Calculations on hexagonal Ni6Ge2Si (space group P-62m, #189) (+2% (0001) biaxial strain) with PET-OMat-S (machine-learned potential) yield an atomic volume of 12 Å3/atom.

Calculations on cubic Zn2AuTi (space group F-43m, #216) with PET-MAD-S 1.6 (machine-learned potential) yield a heat of formation of -0.3 eV per atom.

With LC-ωPBE, we obtain for monoclinic ordered Mg0.25Hg0.75S (space group C2/m, #12) a calculated Eg (direct) of 6.532 eV.

Calculations on Cd5STe4 (space group R3m) with HSE06 yield a calculated energy gap of 1.1 eV.

Calculations on trigonal Pb3SSe2 (space group P-3m1, #164) with LDA yield a minimum optical phonon frequency ω_min at the Γ point (imaginary modes negative) of 43.94 cm⁻¹.

With PET-OMat-S (machine-learned potential), we obtain for CdZn3Se2Te2 (space group R3m) (+2.25% uniaxial strain along [11-20]) an atomic volume of 28 Å3/atom.

Calculations on orthorhombic Al2RhIr (space group Cmme, #67) with BEEF-vdW (remark: without LO-TO splitting) yield a top zone-centre optical mode of 400 cm⁻¹.

With PBEsol, we obtain for ZrTiPd (space group P4/nmm) a heat of formation of -0.5 eV per atom.

Calculations on tetragonal ordered CdS0.25Se0.5Te0.25 (space group I-42m, #121) with Stillinger-Weber (force field) yield an incompressibility of 52 GPa.

With r2SCAN, we obtain for cubic ZnPtHfMg (space group F-43m, #216) (at 15 GPa) a lattice parameter a of 6.268 angstrom, a density of 12.49 g/cm^3, a mean NN distance of 2.714 angstrom, a minimum first-shell distance around Zn of 2.714 angstrom, a longest center-to-vertex distance in the Zn coordination polyhedron of 2.714 angstrom and a volumetric strain of -8.783 %.

Calculations on rhombohedral In2SnTe4 (space group R-3m, #166) with LDA (remark: doubtful: it includes the strain energy of another functional's geometry) yield a heat of formation of -0.2 eV per atom.

With SevenNet-0 (machine-learned potential), we obtain for cubic TiK2TeO6 (space group Fm-3m, #225) an incompressibility of 144 GPa.